Calculations on orthorhombic Ga2BP3 (space group Cmc21) with hybrid DFT (HSE06) yield a computed E_g of 1.9 eV.